Computed values

When LuNiIn₂ intermetallic (space group Cmcm, #63) is calculated with r²SCAN, the G is 48 GPa and the elastic modulus (E) is 122 GPa.

We ran r2SCAN+U on ScCrV2O6 (space group Ibca) (remark: the magnetic order is undecided) and found that its magnetic moment per atom is 0.30 μ_B/atom.

When Ni3Cr2O8 (space group R-3m) is calculated with r2SCAN+U (remark: the magnetic order is undecided), the maximum local magnetic moment is 1.67 μB, the μ0M is 0.34 T, the absolute spin polarisation at the Fermi level is 100 % and the energy of the lowest non-ferromagnetic order relative to the ferromagnetic state is -1.5 meV per magnetic atom.

When gadolinium scandium tantalum boride (GdScTa₂B₆) (space group Pmn2₁, #31) is calculated with r²SCAN, the atomic volume is 11.4 Å³/atom.

We ran r²SCAN on Pd₃Pt₃Cu₂Zn₄ intermetallic (space group P4/mmm, #123) and found that its density ρ is 13.01 g cm⁻³, its E_hull (compound itself excluded from the hull) is 9 meV atom⁻¹, its cohesive energy of the solid is 4.07 eV per atom and its DOS at EF is 0.22 per eV per atom.

We ran r²SCAN on barium ruthenium osmium oxide (BaRuOsO₆) (space group P312, #149) and found that its calculated band gap Eg is 0.30 eV.

When Na₂MnKrI₄ (space group I4̄2m, #121) is calculated with r²SCAN, the maximum local magnetic moment is 4.44 μB, the μ0M is 0.17 T and the energy of the lowest non-ferromagnetic order relative to the ferromagnetic state is 0.0 meV per magnetic atom.

When Na₂PbP₄O₁₂ (space group Cmme, #67) is calculated with r²SCAN, the magnetic moment per atom is 0.00 μ_B/atom.

When SiHF₃ (space group Cmc2₁, #36) is calculated with r2SCAN+D4, the E_form is -2.55 eV per atom.

When HBr₂ (space group P1̄, #2) is calculated with HSE06+D3, the calculated smallest direct gap is 3.69 eV and the density ρ is 3.46 g cm⁻³.

We ran r²SCAN on LaAuPb intermetallic (space group P6₃mc, #186) (spin polarisation off) and found that its atomic volume is 27.3 Å³/atom.

We ran r2SCAN+U+rVV10 on MoICl₆ (space group C2/m, #12) and found that its magnetic moment per atom is 0.00 μ_B/atom.

We ran r²SCAN on manganese iron oxide (MnFeO₃) (space group R3, #146) and found that its magnetic moment per atom is 0.20 μ_B/atom.

When YTe (space group P63/mmc) is calculated with PBE, the E_form is -1.34 eV per atom.

We ran r2SCAN+U+rVV10 on rubidium chromium chloride (Rb₄Cr₃Cl₁₀) (space group P1̄, #2) and found that its maximum local magnetic moment is 3.43 μB, its μ0M is 0.00 T and its energy of the lowest non-ferromagnetic order relative to the ferromagnetic state is -3 meV per magnetic atom.

We ran r²SCAN on rubidium cobalt chromium fluoride (RbCoCrF₆) (space group F4̄3m, #216) and found that its atomic volume is 14.0 Å³/atom.

We ran r²SCAN on TaReCoGe (space group F-43m) and found that its magnetic moment per atom is 0.00 μ_B/atom.

When barium nickel phosphide (BaNi₂P₂) (space group I4/mmm, #139) is calculated with r²SCAN, the density ρ is 5.72 g cm⁻³, the E_hull (compound itself excluded from the hull) is -6 meV atom⁻¹, the cohesive energy of the solid is 4.51 eV per atom and the DOS at EF is 0.66 per eV per atom.

When TaNBr (space group Pmmn, #59) is calculated with r2SCAN+rVV10, the atomic volume is 19.1 Å³/atom.

When Na₅Li intermetallic (space group P6̄2m, #189) is calculated with r²SCAN, the magnetic moment per atom is 0.00 μ_B/atom.

We ran HSE06 on Ca3C2O5(SO4)2 (space group P2) and found that its calculated band gap Eg is 7.11 eV.

When Re4Os2BeB2 (space group Pbcn) is calculated with r²SCAN, the magnetic moment per atom is 0.00 μ_B/atom.

We ran HSE06 on alpha-KHF₂ (space group I4/mcm, #140) and found that its calculated smallest direct gap is 9.53 eV.

We ran r2SCAN+rVV10 on Ac₃ThPSe₅ (space group Pmn2₁, #31) (remark: the crystal is unstable) and found that its energy to release solid Se is 1.00 eV per Se atom.

When Ba2CuO3 (space group Immm) is calculated with r2SCAN+rVV10, the E_form is -2.25 eV per atom.

When TlY₂O₃Cl₃ (space group P3̄m1, #164) is calculated with r2SCAN+rVV10, the bulk modulus K is 43 GPa.

We ran r2SCAN+rVV10 on cesium gold selenide (Cs₃AuSe) (space group P4/nmm, #129) and found that its atomic volume is 43.9 Å³/atom.

We ran r²SCAN on NaTaN2 (space group R-3m) and found that its atomic volume is 11.9 Å³/atom.

We ran HSE06 on W₄Si₈N₁₆Se₃ (space group Pc, #7) and found that its calculated smallest direct gap is 2.56 eV.

We ran r²SCAN on CsYZnTe2S (space group Cmcm) and found that its density ρ is 4.85 g cm⁻³, its E_hull (compound itself excluded from the hull) is 31 meV atom⁻¹ and its cohesive energy of the solid is 3.74 eV per atom.

When scandium vanadium arsenide (ScVAs) (space group I4/mmm, #139) is calculated with r²SCAN, the magnetic moment per atom is 0.00 μ_B/atom.

When a (100)-oriented surface of ScMgIn intermetallic (space group Cmmm, #65) is calculated with r²SCAN, the surface energy per unit area is 1.13 J/m2.